According to r²SCAN, a Zn atom (bonded to 4 O; 3.94 Å from the defect) at interstitial H (charge +1; as a hydroxyl; nearest metals In at 2.5 Å, Zn at 2.5 Å, Zn at 2.6 Å, Zn at 2.8 Å and Zn at 2.8 Å) in non-crystalline In-Zn oxide of metal composition In:Zn = 1:5 (remark: such values missed their lab check; a learned potential made the glass; includes a lasting rearrangement of the glass) has a ⁶⁷Zn quadrupolar coupling constant C_Q of 33.6 MHz and an electric-field-gradient (EFG) asymmetry η of 0.79.

At the HSE06 on r²SCAN geometries level, a Zn atom (bonded to 4 O; 3.42 Å from the defect) at an O vacancy (charge +2; the missing O was bonded to 2 Ga and 1 Zn; nearest metals Ga at 2.1 Å, Zn at 2.6 Å, Zn at 3.0 Å, Ga at 3.3 Å and Zn at 3.4 Å) in non-crystalline Ga-Zn oxide of metal composition Ga:Zn = 1:5 (remark: such values missed their lab check; a learned potential made the glass; the sign means little, as η is near 1) shows a ⁶⁷Zn quadrupolar coupling constant C_Q of -10.7 MHz.